- a-Ga-Zn-O (cation ratio Ga:Zn = 1:1), O atom (bonded to 1 Ga and 3 Zn; to 4 Zn without the defect; 2.40 Å from the defect) at an O vacancy (charge +2; the missing O was bonded to 2 Ga and 2 Zn; nearest metals Ga at 1.9 Å, Zn at 2.2 Å, Zn at 2.3 Å, Ga at 3.3 Å and Zn at 3.6 Å): DFT (r2SCAN) (remark: such values missed their lab check; a learned potential made the glass; includes a lasting rearrangement of the glass) quadrupole coupling C_Q of ¹⁷O -4.64 MHz, field-gradient asymmetry η 0.30